Computed values

BaZn3Al4 (P4/mmm), substitutional Pb impurity at the Al site, substituted fraction x = 1/16 | r²SCAN+rVV10+SOC | substitution energy 0.36 eV
LaNi4In6 (I-42m) | DFT (r2SCAN) | density of states within about 0.4 eV of the Fermi level 0.406 states/eV per atom
Pb2HgS2I2 (C2/m), (010) surface, 8.9 Å film | PET-MAD-S 1.6+D3(BJ) (machine-learned potential) | surface energy 0.32 J/m2
Cs2CuAuCl6 (I4/mmm) | DFT (PBEsol) | volume 26.9 Å³/atom
BaIr2BP (I4mm), neutral vacancy on the Ir sublattice, 25-atom supercell, referenced to the pure elements | DFT (PBEsol) | defect formation energy 2.37 eV
ordered In0.25Ga0.75P0.75As0.25 (Amm2), substitutional Ge impurity at the Ga site (next to 1 As and 3 P), substituted fraction x = 1/12 | rev-vdW-DF2 (remark: doubtful: it includes the strain energy of another functional's geometry) | substitution energy 1.26 eV
coesite (SiO2) (C2/c), substitutional Li impurity at the Si site (site 1 of 2), substituted fraction x = 1/8 | DFT (PBEsol) | substitution energy 9.97 eV
La2Rh2Bi, (100) film, about 8 Å thick (on the ordered crystal's own axes), with Nd for the outermost La | MS1 | work function 2.88 eV